DFT results

An H atom (neighbours In at 1.89 Å (which has 4 O), In at 1.92 Å (4 O); nearest O at 2.69 and 2.77 Å) at an O vacancy holding two H (charge 0; as two H on metals; the missing O was bonded to 4 In; nearest metals In at 2.1 Å, In at 2.4 Å, In at 2.7 Å, In at 2.8 Å and In at 3.5 Å) in In$_{2}$O$_{3}$ in the amorphous state was studied in LAK on r2SCAN geometries (remark: such values missed their lab check, which had only other elements; a learned potential made the glass; includes a lasting rearrangement of the glass), where its ²H NMR quadrupolar coupling parameter C_Q equals 0.051 MHz and its quadrupole asymmetry parameter η equals 0.50.
Tricarbonyl(trimethylenemethane)ruthenium adsorbed on AlN(0001) with 0.75 ML NH$_{2}$ + 0.25 ML NH$_{3}$ on the surface Al atoms (1.00 nm² cell, gas at 10 Pa) was studied in transition-state theory on ωB97M-V//r2SCAN+rVV10 (remark: not checked against measurements; the polar slab has an unscreened field), where its log10 θ$_{mol}$,eq (fractional, non-reactive) at 250 °C equals -8.5.